With DFT-PBEsol, we obtain for trigonal MgMnCl₆ [P312] a density of 2.959 g/cc, an average nearest-neighbour interatomic distance of 2.292 Å, an a of 5.882 Å, a cell parameter along the c axis of 5.467 Å and a ⟨d⟩ from the Cl site to its 2 NNs of 2.390 Å.